Computed values

compound & symmetry & case & experiment & theory & remark & surface energy [J m-2] \\
\hline
Sr2TiSnO6 & I4/m & (100) surface, 11.2 Å film & - & DFT (r2SCAN) & - & 1.3 \\
IrCoSi2 & P21 & (100)-oriented surface, 9.2 Å film & - & SevenNet-l3i5 (machine-learned potential) & - & 1.6 \\
Li2AuP & P63/mmc & (0001) surface, 7.8 Å film & - & DFT-LDA & doubtful: it includes the strain energy of another functional's geometry & 0.5 \\
Li3PSe4 & I-42m & (100) surface, 8.9 Å film & - & DFT (PBE) & - & 0.4 \\
ordered ZnSe0.5Te0.5 & Pmn21 & (100)-oriented surface, 8.3 Å film & - & DFT (PBEsol) & - & 0.3 \\
Cs2SnI6 & Fm-3m & (111) surface, 20.9 Å film & - & PBE+D3 & doubtful: it includes the strain energy of another functional's geometry & 0.1 \\
α-Fe & - & (111)-oriented surface, 5.6 Å film & Fe (Im-3m): mean surface energy = 2.17 J/m² & optB88-vdW & doubtful: it includes the strain energy of another functional's geometry & 3.2 \\
theta-Al2O3 & C2/m & (100)-oriented surface, 5.7 Å film & Al2O3 (phase not stated): mean surface energy = 0.905 J/m² (face) & WC & doubtful: it includes the strain energy of another functional's geometry & 1.0 \\
fcc Ru & - & (001)-oriented surface, 9.4 Å film & - & DFT-LDA & doubtful: it includes the strain energy of another functional's geometry & 3.7 \\
LiIrGa2 & Fm-3m & (110)-oriented surface, 10.6 Å film & - & DFT (PBEsol) & - & 1.2 \\
Hf3Sb2S3 & P-62m & (10-10)-oriented surface, 12.5 Å film & - & MACE-MPA-0 (machine-learned potential) & - & 1.2 \\
LiNbO3-type ZnGeO3 & - & (11-20)-oriented surface, 10.1 Å film & - & DFT (PBEsol) & - & 1.2 \\
ordered Hg0.4Zn0.6Se0.2Te0.8 & Imm2 & (010)-oriented surface, 4.3 Å film & - & DFT-LDA & - & 0.3 \\
Mo3InTe3 & P63/m & (0001)-oriented surface, 6.8 Å film & - & PET-OMAD-S (machine-learned potential) & - & 0.9 \\
YbMg2Sb2 & P-3m1 & (0001) surface, 14.8 Å film & - & r2SCAN+D3(BJ) & doubtful: it includes the strain energy of another functional's geometry & 0.7 \\
Cd2ZnSeTe2 & Imm2 & (010)-oriented surface, 4.3 Å film & - & DFT (PBEsol) & doubtful: it includes the strain energy of another functional's geometry & 0.3 \\
BaLaBi & Imm2 & (010)-oriented surface, 7.8 Å film & - & DFT (PBE) & - & 0.4 \\
AlGaAs2 & Cm & (010) surface, 6.0 Å film & - & AM05 & doubtful: it includes the strain energy of another functional's geometry & 0.7 \\
InAlNSb & R3m & (11-20)-oriented surface, 5.9 Å film & - & PET-MAD-S 1.6 (machine-learned potential) & - & 0.5 \\
Sr2NiWO6 & I4/m & (100)-oriented surface, 8.4 Å film & - & DFT (PBE) & not the ground state & 1.0 \\
NbTiGe2 & Cmmm & (010)-oriented surface, 9.5 Å film & - & DFT (PBEsol) & doubtful: it includes the strain energy of another functional's geometry & 1.3 \\
Zn2SSe & R3m & (11-20) surface, 7.9 Å film & - & rev-vdW-DF2 & doubtful: it includes the strain energy of another functional's geometry & 0.5 \\
ordered Ta0.5Nb0.5C & P-6m2 & (11-20)-oriented surface, 5.5 Å film & - & DFT (r2SCAN) & - & 2.3 \\
lautite (CuAsS) & - & (010)-oriented surface, 3.8 Å film & - & PET-OMAD-S (machine-learned potential) & - & 0.4 \\